First-principles data

Within PBEsol on HSE06 geometries, C on Si's site next to Ti on Si's site in β-Si3N4 [P63/m] (charge +1, spin 1/2, about C1 symmetry, nucleus: Si with 4 N at 1.72 to 1.73 Å, 1.72 Å from the atom with the most spin, the higher in isotropic coupling's size of 2 such) is found to have a net unpaired spin inside the atomic Voronoi polyhedron of 0.009 electrons.
A Ta(Hf)-Y(Zr) pair in ordered Hf0.5Zr0.5O2 [Pc, monoclinic] (polar orthorhombic phase, Hf and Zr in alternate (001) planes, charge +1, spin 1/2, about C1 symmetry, nucleus: Ta with 7 O at 1.92 to 2.26 Å, part of the defect, 4.84 Å from the atom with the most spin) was studied in HSE06 hybrid DFT (remark: a lower, rearranged state exists), where its net unpaired spin inside the atomic Voronoi polyhedron equals 0.000 electrons.
Within DD-PBE0 on HSE06 geometries, a S(O)-S(O) pair in monoclinic HfO2 (charge -1, spin 1/2, on the O site with 3 Hf at a mean 2.08 Å and the O site with 3 Hf at a mean 2.08 Å, about C1 symmetry, nucleus: Hf with 7 O at 2.04 to 2.20 Å, 4.02 Å from the atom with the most spin) is found to have a net unpaired spin inside the atomic Voronoi polyhedron of 0.017 electrons.
Ga on Si's site next to Sn on Si's site in α-quartz SiO2 [P3221] (charge 0, spin 1/2, about C1 symmetry, nucleus: Si with 4 O at 1.59 to 1.62 Å, 3.34 Å from the atom with the most spin) was studied in DD-PBE0 on HSE06 geometries, where its net unpaired spin inside the atomic Voronoi polyhedron equals -0.001 electrons.
Within r2SCAN on HSE06 geometries, an Y(La)-Vac(O) pair in hexagonal La2O3 [P-3m1, trigonal] (charge -1, spin 1/2, on the O site with 6 La at a mean 2.73 Å, about C1 symmetry, nucleus: La with 7 O at 2.36 to 2.84 Å, with the most spin) (remark: this charge is never the stable one; the defect's images may have set the spin's place) is found to have a net unpaired spin inside the atomic Voronoi polyhedron of 0.081 electrons.
Within DD-PBE0 on HSE06 geometries, the point defect Mo(Ti) in tetragonal SrTiO3 [I4/mcm, tetragonal] (charge 0, spin 1, about C4h symmetry, nucleus: Mo with 6 O at 1.96 to 2.02 Å, part of the defect and with the most spin) (remark: some of the distortion may be the host's own) is found to have a net unpaired spin inside the atomic Voronoi polyhedron of 1.227 electrons.
An Y(Al)-Y(Al) pair in α-Al2O3 [R-3c, rhombohedral] (charge +1, spin 1/2, about C1 symmetry, nucleus: Y with 8 O at 2.07 to 3.00 Å, part of the defect, 4.12 Å from the atom with the most spin) was studied in DD-PBE0 on HSE06 geometries, where its net unpaired spin inside the atomic Voronoi polyhedron equals 0.009 electrons.
Within HSE06 hybrid DFT, Zn on Sn's site next to a vacancy of O in rutile SnO2 [P42/mnm] (charge +1, spin 1/2, about Cs symmetry, nucleus: Sn with 6 O at 2.02 to 2.15 Å, 2.15 Å from the atom with the most spin) is found to have a net unpaired spin inside the atomic Voronoi polyhedron of -0.006 electrons, a l = 0 projected spin population in the atom's PAW sphere of -0.004 electrons, an atomic p spin population ρp (PAW sphere) of -0.007 electrons, a d-orbital spin population in the atom's PAW sphere of -0.002 electrons and an atomic f spin population ρf (PAW sphere) of 0.001 electrons.